First-principles data

1. RuNi3Sn4 (R3): RPBE formation enthalpy 0.00 eV/atom
2. Cd3S2Se (C2): PBE+D3 formation enthalpy -0.61 eV/atom
3. HoMnGa3 (P4/mmm): DFT-PBE formation enthalpy -0.39 eV/atom
4. Hf2ZrSnS8 (P2/m): DFT-PBE (remark: doubtful: it includes the strain energy of another functional's geometry) formation enthalpy -1.22 eV/atom
5. SrTaNb2O6 (Amm2): MACE-MPA-0 (machine-learned potential) formation enthalpy -2.39 eV/atom
6. SnZnSSe (P3m1): vdW-DF2 formation enthalpy -0.64 eV/atom
7. Ba2BiTaSe6 (Fm-3m): DFT (LDA) (remark: doubtful: it includes the strain energy of another functional's geometry) formation enthalpy -0.99 eV/atom
8. W3SnSe5Te3 (Pm): PET-MAD-S 1.6 (machine-learned potential) (remark: doubtful: it includes the strain energy of another functional's geometry) formation enthalpy -0.19 eV/atom
9. KLaTi2O6 (P4/mmm): DFT-PBE formation enthalpy -3.03 eV/atom
10. Zr9Cr3ReC (P6_3/mmc): DFT-PBE formation enthalpy -0.07 eV/atom
11. Ga4InP4As (R3m): DFT (LDA) formation enthalpy -0.32 eV/atom
12. zinc-blende ZnS (F-43m): PET-OMat-S (machine-learned potential) formation enthalpy -0.82 eV/atom; vs measured: formation enthalpy -202.9 kJ/mol (sphalerite, 298 K)
13. HfVAlC (P3m1), P3m1 ordering, 50% unlike pairs: DFT-PBE formation enthalpy -0.55 eV/atom
14. TiMoPt3Co3 (P-4m2): revTPSS (remark: doubtful: it includes the strain energy of another functional's geometry) formation enthalpy -0.31 eV/atom
15. NaGaSSe (P3m1): PBE+D3(BJ) formation enthalpy -0.28 eV/atom
16. AlGaSe2Te (R3m): MACE-MPA-0 (machine-learned potential) (remark: doubtful: it includes the strain energy of another functional's geometry) formation enthalpy -0.51 eV/atom